Calculated properties

[PET-OMat-S (machine-learned potential)] Al2V5 (1 0 0) in C2/m, 9.1 Å film: γ_surf = 2.4 J m-2
[HSE06] Sr2AuAl in R3m, (11-20) surface, 4.5 Å film (remark: doubtful: it includes the strain energy of another functional's geometry): γ_surf = 0.6 J m-2
[r²SCAN+SOC] CdMgSSe (1 1 0) in P4/mmm, 8.2 Å film (remark: doubtful: it includes the strain energy of another functional's geometry): γ_surf = 0.3 J m-2
[r²SCAN+SOC] Al3TiZr2 (10-10) in P63/mmc, 14.0 Å film (remark: doubtful: it includes the strain energy of another functional's geometry): γ_surf = 1.7 J m-2
[r2SCAN] SnPbSSe (0 1 0) in Cm, 6.3 Å film: γ_surf = 0.4 J m-2
[r²SCAN+D3(BJ)-ATM+SOC] PtNb2 (1 0 1) in I4/mcm, 6.0 Å film (remark: doubtful: it includes the strain energy of another functional's geometry): γ_surf = 2.7 J m-2
[HSE12s+SOC] Al2GaP2Sb (0 1 0) in Cm, 8.0 Å film (remark: doubtful: it includes the strain energy of another functional's geometry): γ_surf = 0.7 J m-2
[r2SCAN] Zn4AgPd5 (1 0 1) in P4/mmm, 11.4 Å film: γ_surf = 1.6 J m-2
[HSE06] Mg2SeTe (11-20) in P3m1, 11.0 Å film: γ_surf = 0.3 J m-2
[r2SCAN] PdRu4Ti5 (1 0 1) in P4/mmm, 9.0 Å film: γ_surf = 2.7 J m-2
[HSE06] PdRhSc2 (1 1 0) in P4/mmm, 9.0 Å film (remark: doubtful: it includes the strain energy of another functional's geometry): γ_surf = 1.4 J m-2
[MACE-MPA-0+D3(BJ) (machine-learned potential)] Rb2MgFeH6 in P-3m1, (11-20) surface, 6.0 Å film: γ_surf = 0.5 J m-2
[PBEsol] AuPd2Fe (1 1 0) in P4/mmm, 5.9 Å film: γ_surf = 1.8 J m-2
[r2SCAN] Al3MnSc3Si2 (10-10) in P-62m, 11.4 Å film (remark: not the ground state): γ_surf = 1.5 J m-2
[PET-OMat-S (machine-learned potential)] Pb4SnSe2Te3 in Imm2, (100) surface, 8.9 Å film: γ_surf = 0.2 J m-2
[PBEsol] Al5Pd4Co (1 1 0) in P4/mmm, 6.3 Å film: γ_surf = 1.6 J m-2